When Sr3YAlNb4SiO14 [P21] is calculated with SCAN, the density is 5.30 g/cm³.
We ran DFT (PBEsol) on Ni10In6PbGe10 [Amm2] and found that its net moment is 0.00 μB/atom.